Calculated properties

When the (11-20) surface plane of CaBe2P2 (calcium beryllium phosphide) (space group No. 164) (film thickness 9.3 Å) is calculated with GGA-PBEsol, the valence band maximum below the vacuum level is 4.10 eV.

When SnSi5 (tin silicide) (space group No. 1) is calculated with r²SCAN, the lattice constant a is 3.978 Å, the unit-cell edge length b is 7.974 Å and the unit cell dimension c is 8.905 Å.